Computed values

According to r2SCAN + Boltzmann transport with a constant relaxation time, tetragonal intermetallic Ti$_{2}$Rh in I4/mmm, tetragonal (relaxed using the r2SCAN functional) (remark: this method missed its lab check on Hall coefficients for a constant mean free path) has an ordinary R$_{H}$ at 295 K (H ∥ a, low-field limit, negative if electron-like) of -0.596 ×10⁻¹⁰ m³/C, a low-field ordinary Hall coefficient R$_{H}$ at 295 K for B ∥ c of 4.45 ×10⁻¹⁰ m³/C and a direction-averaged ordinary low-field Hall coefficient R$_{H}$ at 295 K (negative for electrons) of 1.08 ×10⁻¹⁰ m³/C.
According to LAK + Boltzmann transport with a constant relaxation time, CaPdSn in Pnma (r2SCAN structure, axes b < a < c) (remark: the same calculation in r2SCAN missed its lab check on Hall coefficients for a constant mean free path) has an ordinary R$_{H}$ at 295 K (H ∥ a, low-field limit, negative if electron-like) of 2.63 ×10⁻¹⁰ m³/C, an ordinary Hall coefficient R$_{0}$ at 295 K in a weak field parallel to b (negative for electron-like carriers) of -2.13 ×10⁻¹⁰ m³/C, a low-field ordinary Hall coefficient R$_{H}$ at 295 K for B ∥ c of -1.44 ×10⁻¹⁰ m³/C and a direction-averaged ordinary low-field Hall coefficient R$_{H}$ at 295 K (negative for electrons) of -0.313 ×10⁻¹⁰ m³/C.